First-principles data

Calculations on the (11-20) surface of Hg2ZnTe3 (space group P3m1) (6.7 Å film) with r2SCAN yield an ionization potential (IP) of 5.23 eV.
Calculations on the orthorhombic AuBaScTe$_3$ (110) surface (space group No. 63) (12.5 Å thick film) with r2SCAN (remark: doubtful: the cells may differ in a second way, such as a distortion that only some of them made, so their differences needn't come from the stated change) yield an ionization potential (IP) of 4.94 eV.
Calculations on a (11$\bar{2}$0)-cut slab of CMgN$_2$ (ca. 8 Å thick, outermost magnesium exchanged for barium) with r2SCAN yield an ionization potential (IP) of 2.67 eV.
With HISS, we obtain for the (11-20) surface of CsYMnBr6 (space group P312) (10.5 Å film) an ionization potential (IP) of 7.62 eV.